{"formula": "clean In0.5Ga0.5As(110) surface", "case": "surface Ga atom (bonded to 3 As, and to N of the adsorbate; 0.5 Å below the adsorbate-free surface's top heavy atom) beside intact adsorbed pyridine, at a coverage of 0.69/nm²", "xc": "r²SCAN+rVV10", "remark": "the alloy is an ordered stand-in", "distance from Ga to its nearest bonded As neighbour [Å]": 2.46, "longest Ga–As bond [Å]": 2.48, "substrate–adsorbate bond distance d(Ga–N) [Å]": 2.10}